Calculated properties

crystal & symmetry & system & method & remark & result \\
\hline
B27 TiSi(010) & - & 5.5 Å slab & PET-MAD-S 1.6 (machine-learned potential) & - & surface energy 2.05 J/m2 \\
ordered Mg$_{0.5}$Zn$_{0.5}$O(11$\bar{2}$0) & #187 & 8.8 Å slab & revPBE+D3(BJ) & doubtful: it includes the strain energy of another functional's geometry & surface energy 1.51 J/m2 \\
AlGa$_{2}$P$_{2}$As & #44 & - & PET-OMat-S (machine-learned potential) & - & elastic Debye temperature 404.6 K \\
MgZn3O4 & P3m1 & Fe substituting for Zn (site 1 of 3), 1 in 12 & HSE06 & - & computed gap between filled and empty levels 0.000 eV; net spin moment of the cell 4.014 μB; largest spin moment on one atom 3.608 μB \\